Computed values

A 2D form of brucite-type H₂CoO₂ (4-layer slab) was studied in rev-vdW-DF2, where its magnetic moment equals 0.60 μB/atom. The (001) surface of Fe5Co6Si [Immm] (5.9 Å film) was studied in PBEsol+SOC, where its magnetic moment equals 1.81 μB/atom. Within r2SCAN, a slab cut parallel to the (0001) plane of Pd₃Cu (ca. 9 Å thick, outermost copper exchanged for manganese) is found to have a magnetic moment of 0.75 μB/atom. Within PBEsol, Li₃CeBiAs [C2/m] is found to have a magnetic moment of 0.16 μB/atom. Within PBEsol, Co₂PtNi₄(010) surface [Imm2] (3.5 Å slab) is found to have a magnetic moment of 1.02 μB/atom. Within GAM, Na₃CrO₄ [I-42m] is found to have a magnetic moment of 0.12 μB/atom. Within PBEsol+SOC, cesium hexachlororuthenate [Fm-3m] is found to have a magnetic moment of 0.22 μB/atom. Within LDA, a slab cut parallel to the (001) plane of MnBiSe₂Br (ca. 13 Å thick, outermost bismuth exchanged for arsenic) is found to have a magnetic moment of 0.96 μB/atom. FeNiGe₄ [Cmmm] was studied in vdW-DF2, where its magnetic moment equals 0.14 μB/atom. Within r2SCAN, a slab cut parallel to the (11-20) plane of In₂AuCoSb₂ (ca. 9 Å thick, in the ordered crystal's own setting, outermost In sites occupied by Ag) is found to have a magnetic moment of 0.18 μB/atom. Within EV93, GdZnPO(11-20) surface [R-3m] (9.7 Å slab) is found to have a magnetic moment of 1.75 μB/atom. Within r2SCAN, ZrFeCo₄ [F-43m] is found to have a magnetic moment of 1.43 μB/atom.